Simulation summary

PBEsol at r2SCAN's lattice gives the vacancy-phosphorus pair (VN–PN) in wurtzite GaN (charge +3, Cs symmetry, local vibrational mode: the highest of 3, in a phonon gap) (remark: its lab check passed, but had no case like this) a mode frequency (harmonic) of 496 cm⁻¹.